Computed values

formula & symmetry & case & method & calculated VBM–CBM gap [eV] \\
\hline
NiHfGe(010) slab & Pnma & 5.7-Å-thick slab & DFT-HSE06 & 0.00 \\
CuAg₂Mg & - & (100)-oriented slab, thickness ≈ 10 Å, indexed as {110} in the underlying tetragonal cell & vdW-DF & 0.00 \\